Fe<sub>Hf</sub> in ordered Hf<sub>0.5</sub>Zr<sub>0.5</sub>O<sub>2</sub> (Pc, #7) (total magnetic moment 6 μB for q = 0 and 5 μB for q = -1) was studied in HSE06 + one-dimensional multiphonon theory (remark: the same atoms are lower as another defect; the spin is unsure; the host also self-traps holes; from an extrapolated curve; near or past the s-wave limit, so it only shows fast capture; such values missed their lab check badly, and real capture can be far faster), where its direct multiphonon capture cross-section at 300 K (hole capture at charge -1) equals 2.5e-13 cm², its direct multiphonon capture cross-section at 150 K (hole capture at charge -1) equals 5.3e-13 cm², its direct multiphonon capture cross-section at 450 K (hole capture at charge -1) equals 1.6e-13 cm², its direct multiphonon capture coefficient at 300 K (hole capture at charge -1) equals 1.9e-06 cm³/s and its activation energy of the capture cross-section near 300 K (hole capture at charge -1) equals -0.03 eV.
the gas-phase protolysis Ir(EtCp)(CO)2 + HCOOH → Ir(HCOO)(CO)2 + EtCpH (EtCpH: 1-ethylcyclopentadiene) was studied in ωB97X-D3(BJ), where its Ir-C distance (reacting bond in the first reactant) equals 2.23 Å, its Ir-C Mayer bond order (reacting bond in the first reactant) equals 1.79, its Hirshfeld charge on the Ir in the first reactant equals 0.04 e, its H-O distance (reacting bond in the second reactant) equals 0.97 Å and its H-O Mayer bond order (reacting bond in the second reactant) equals 0.95.